{"compound": "thermal ALD of Cu on Cu(111) using Cu(hfac)(cod) followed by CH3CH2OH", "system": "doses: 10 Pa for 2 s then 100 Pa for 10 s, with 5 s purges, cod: 1,5-cyclooctadiene, hfac: hexafluoroacetylacetonate", "method": "a mean-field microkinetic model on r2SCAN+rVV10//rev-vdW-DF2 (worse than guessing on published processes)", "remark": "this model missed its lab check; the precursor already loosens a ligand as it lands; the model has no sink for the precursor's carbon, so any that stays limits growth; no growth of Cu, with solid C favoured; that may be false, as this functional puts deposition too far uphill; a gap in growth may be false, as a full layer can jam in the model", "net GPC (Cu, 400 °C) [atoms/nm²]": 0.00}